DFT results

Task: estimate the DFT-r2SCAN result for P21/c-phase HfO2 with 12.5% of cation sites Gd, 6.25% of cation sites Ge and 3.12% of O sites vacant to compensate charge (fully relaxed, single Hf26Gd4Ge2O62 SQS) (remark: not checked against measurements; a more distorted form of the stress-free monoclinic phase is lower).
Answer: mean high-frequency relative permittivity 4.41

Q: What does DFT (LDA) give for t-phase Hf0.5Zr0.5O2 (space group P42/nmc) (ε_xx = ε_yy = -1% referred to the polar phase's (011) plane, this phase's own lowest-energy orientation, one SQS realization, Hf16Zr16O64) (remark: not checked against measurements)?
A: The mean high-frequency relative permittivity is 5.39.

Task: estimate the r2SCAN+rVV10 result for Al-doped tetragonal (P42/nmc) HfO2 with Al on 12.5% of cation sites and compensating vacancies on 3.12% of O sites (ε_xx = ε_yy = -2% referred to the polar phase's (111) plane, this phase's own lowest-energy orientation, one SQS realization, Hf28Al4O62) (remark: not checked against measurements; the tetragonal cell is distorted, and is tetragonal only on average).
Answer: mean high-frequency relative permittivity 4.48

Q: What does DFT-r2SCAN give for monoclinic (P21/c) ZrO2 with Lu on 6.25% of the cation sites and Nb on 6.25% of the cation sites (stress-free, one quasi-random Zr28Lu2Nb2O64 cell) (remark: not checked against measurements)?
A: The mean high-frequency relative permittivity is 4.91.

Task: estimate the r2SCAN+rVV10 result for ZrO2 in the tetragonal P42/nmc phase with 9.38% aluminum and 9.38% vanadium substitution on the cation sublattice (fully relaxed, single Zr26Al3V3O64 SQS) (remark: not checked against measurements; the tetragonal cell is distorted, and is tetragonal only on average; the cell is held, and may deform if free).
Answer: mean high-frequency relative permittivity 5.14

Task: estimate the DFT-HSE06 result for tetragonal Hf0.5Zr0.5O2 (P42/nmc) whose cation sites are 6.25% Y and 3.12% Ce and whose O sites are 1.56% vacant for charge compensation (fully relaxed, single Zr15Hf14Y2CeO63 SQS) (remark: not checked against measurements).
Answer: mean high-frequency relative permittivity 4.57

Q: What does r2SCAN+rVV10 give for Sc/Nb co-substituted Pca2₁ HfO2 (Sc on 12.5% of cation sites, Nb on 12.5% of cation sites) (fully relaxed, single Hf24Sc4Nb4O64 SQS) (remark: not checked against measurements)?
A: The mean high-frequency relative permittivity is 4.97.

Q: What does r2SCAN+rVV10 give for Nd-doped tetragonal (P42/nmc) HfO2 with Nd on 18.8% of cation sites and compensating vacancies on 4.69% of O sites (fully relaxed, single Hf26Nd6O61 SQS) (remark: not checked against measurements; the tetragonal cell is distorted, and is tetragonal only on average; nearer to cubic than to tetragonal)?
A: The mean high-frequency relative permittivity is 4.64.

Q: What does DFT-PBEsol give for vacancy-compensated N-doped Hf0.5Zr0.5O2 (monoclinic, P21/c) with 3.12% N on anion sites and 1.56% vacancies on O sites (fully relaxed, single Hf16Zr16O61N2 SQS) (remark: not checked against measurements)?
A: The mean high-frequency relative permittivity is 5.21.

Q: What does r2SCAN+rVV10 give for Al/Nb co-substituted Pca2₁ Hf0.5Zr0.5O2 (Al on 12.5% of cation sites, Nb on 12.5% of cation sites) (fully relaxed, single Hf12Zr12Al4Nb4O64 SQS) (remark: not checked against measurements)?
A: The mean high-frequency relative permittivity is 4.88.

Task: estimate the DFT-PBEsol result for t-phase Hf0.5Zr0.5O2 (space group P42/nmc) with 12.5 cation% Ce (ε_xx = ε_yy = 0% referred to the polar phase's (111) plane, this phase's own lowest-energy orientation, one SQS realization, Hf14Zr14Ce4O64) (remark: not checked against measurements; the tetragonal cell is distorted, and is tetragonal only on average).
Answer: mean high-frequency relative permittivity 5.71

Task: estimate the DFT-r2SCAN result for t-phase HfO2 (space group P42/nmc) with 12.5 cation% Ti (ε_xx = ε_yy = 0% referred to the polar phase's (001) plane, this phase's own lowest-energy orientation, one SQS realization, Hf28Ti4O64) (remark: not checked against measurements; the tetragonal cell is distorted, and is tetragonal only on average).
Answer: mean high-frequency relative permittivity 4.86

Q: What does DFT (LDA) give for Gd,Si-codoped polar orthorhombic (Pca2_1) HfO2 with Gd on 6.25% and Si on 3.12% of the cation sites and compensating vacancies on 1.56% of the O sites (fully relaxed, single Hf29Gd2SiO63 SQS) (remark: not checked against measurements)?
A: The mean high-frequency relative permittivity is 5.05.

Task: estimate the DFT-r2SCAN result for tetragonal (P42/nmc) Hf0.5Zr0.5O2 with Ga on 12.5% of the cation sites and Nb on 12.5% of the cation sites (stress-free, one quasi-random Hf12Zr12Ga4Nb4O64 cell) (remark: not checked against measurements; the tetragonal cell is distorted, and is tetragonal only on average).
Answer: mean high-frequency relative permittivity 4.92

Task: estimate the DFT-HSE06 result for polar orthorhombic (Pca21) ZrO2 with Sc on 12.5% of the cation sites and compensating vacancies on 3.12% of the O sites (stress-free, one quasi-random Zr28Sc4O62 cell) (remark: not checked against measurements; the polar phase is strongly distorted).
Answer: mean high-frequency relative permittivity 4.57

Q: What does DFT-PBEsol give for tetragonal (P42/nmc) HfO2 with Sn on 25% of the cation sites (stress-free, one quasi-random Hf24Sn8O64 cell) (remark: not checked against measurements; the tetragonal cell is distorted, and is tetragonal only on average)?
A: The mean high-frequency relative permittivity is 5.06.

Task: estimate the DFT-r2SCAN result for La-doped tetragonal (P42/nmc) Hf0.5Zr0.5O2 with La on 12.5% of cation sites and compensating vacancies on 3.12% of O sites (fully relaxed, single Hf14Zr14La4O62 SQS) (remark: not checked against measurements; the tetragonal cell is distorted, and is tetragonal only on average).
Answer: mean high-frequency relative permittivity 4.82

Q: What does DFT-PBEsol give for polar orthorhombic (Pca21) HfO2 with Sr on 6.25% of the cation sites and compensating vacancies on 3.12% of the O sites (fully relaxed, single Hf30Sr2O62 SQS) (remark: not checked against measurements)?
A: The mean high-frequency relative permittivity is 5.02.

Task: estimate the DFT-r2SCAN result for tetragonal (P42/nmc) ZrO2 doped with Sc on 6.25% of the cation sites, with compensating vacancies on 1.56% and uncompensated vacancies on 3.12% of the O sites (fully relaxed, single Zr30Sc2O61 SQS) (remark: not checked against measurements).
Answer: mean high-frequency relative permittivity 5.42

Task: estimate the r2SCAN+rVV10 result for tetragonal (P42/nmc) HfO2 doped with Sc on 6.25% of the cation sites, with compensating vacancies on 1.56% and uncompensated vacancies on 3.12% of the O sites (fully relaxed, single Hf30Sc2O61 SQS) (remark: not checked against measurements; the tetragonal cell is distorted, and is tetragonal only on average).
Answer: mean high-frequency relative permittivity 5.03

Task: estimate the DFT-r2SCAN result for Cd-doped tetragonal (P42/nmc) ZrO2 with Cd on 9.38% of cation sites and compensating vacancies on 4.69% of O sites (fully relaxed, single Zr29Cd3O61 SQS) (remark: not checked against measurements; the tetragonal cell is distorted, and is tetragonal only on average).
Answer: mean high-frequency relative permittivity 4.99

Task: estimate the DFT-HSE06 result for tetragonal Hf0.5Zr0.5O2 (P42/nmc) whose cation sites are 6.25% Al and 6.25% Gd and whose O sites are 3.12% vacant for charge compensation (fully relaxed, single Hf14Zr14Al2Gd2O62 SQS) (remark: not checked against measurements; the tetragonal cell is distorted, and is tetragonal only on average).
Answer: mean high-frequency relative permittivity 4.40

Q: What does DFT (LDA) give for Hf0.5Zr0.5O2 in the tetragonal P42/nmc phase with 9.38% aluminum and 9.38% phosphorus substitution on the cation sublattice (fully relaxed, single Hf13Zr13Al3P3O64 SQS) (remark: not checked against measurements; the tetragonal cell is distorted, and is tetragonal only on average)?
A: The mean high-frequency relative permittivity is 4.96.

Q: What does DFT (LDA) give for ZrO2 (Pca2₁) doped with C at 3.12% of the cation sublattice (fully relaxed, single Zr31CO64 SQS) (remark: not checked against measurements)?
A: The mean high-frequency relative permittivity is 5.41.

Task: estimate the DFT-PBEsol result for HfO2 in the tetragonal P42/nmc phase with 6.25% barium and 6.25% molybdenum substitution on the cation sublattice (fully relaxed, single Hf28Ba2Mo2O64 SQS) (remark: not checked against measurements; the tetragonal cell is distorted, and is tetragonal only on average).
Answer: mean high-frequency relative permittivity 5.29

Q: What does DFT (LDA) give for polar orthorhombic (Pca21) ZrO2 with Ga on 6.25% of the cation sites and compensating vacancies on 1.56% of the O sites (stress-free, one quasi-random Zr30Ga2O63 cell) (remark: not checked against measurements)?
A: The mean high-frequency relative permittivity is 5.42.

Task: estimate the DFT-PBEsol result for t-phase Hf0.5Zr0.5O2 (space group P42/nmc) with 18.8 cation% Ge (fully relaxed, single Hf13Zr13Ge6O64 SQS) (remark: not checked against measurements; the tetragonal cell is distorted, and is tetragonal only on average).
Answer: mean high-frequency relative permittivity 5.18

Q: What does r2SCAN+rVV10 give for polar orthorhombic (Pca21) ZrO2 with N on 6.25% of the anion sites and compensating vacancies on 3.12% of the O sites (stress-free, Zr32O58N4 cell) (remark: not checked against measurements; the polar phase is strongly distorted; a more distorted form of the stress-free polar phase is lower)?
A: The mean high-frequency relative permittivity is 5.25.

Task: estimate the DFT-HSE06 result for Dy-doped monoclinic ZrO2 (P21/c) with Dy on 12.5% of cation sites and charge-compensating vacancies on 3.12% of O sites (fully relaxed, single Zr28Dy4O62 SQS) (remark: not checked against measurements).
Answer: mean high-frequency relative permittivity 4.38

Task: estimate the DFT (LDA) result for polar orthorhombic ZrO2 (space group Pca2_1) with 3.12% of the cations replaced by Al and 1.56% of the anions replaced by F (fully relaxed, single Zr31AlO63F SQS) (remark: not checked against measurements).
Answer: mean high-frequency relative permittivity 5.40

Task: estimate the DFT-PBEsol result for polar orthorhombic (Pca21) HfO2 with Zn on 9.38% of the cation sites and compensating vacancies on 4.69% of the O sites (fully relaxed, single Hf29Zn3O61 SQS) (remark: not checked against measurements).
Answer: mean high-frequency relative permittivity 5.04

Task: estimate the DFT (LDA) result for cerium-doped Hf0.25Zr0.75O2, monoclinic P21/c polymorph, 6.25% cation-site doping (fully relaxed, single Zr23Hf7Ce2O64 SQS) (remark: not checked against measurements).
Answer: mean high-frequency relative permittivity 5.37